First-principles data

Task: estimate the HSE06 result for Ga13P2 [R-3m].
Answer: density of states within about 0.4 eV of the Fermi energy 0.319 states/eV per atom